{"formula": "bare RuAl(110)", "case": "surface Al atom (bonded to 6 Ru and 3 Al, and to Cl of the adsorbate; level with the adsorbate-free surface's top heavy atom; one of 2 alike) beside reacted WCl5 (split into Cl3W (on Al and Ru) and 2 × Cl (on Al and Ru)), coverage 1.00 per nm²", "xc": "r²SCAN+rVV10", "remark": "other products may be lower", "shortest bond length Al-Ru [Å]": 2.52, "longest bond length Al-Ru [Å]": 2.70, "shortest bond length Al-Al [Å]": 2.88, "longest bond length Al-Al [Å]": 3.00, "bond length Al-Cl (to the adsorbate) [Å]": 2.44}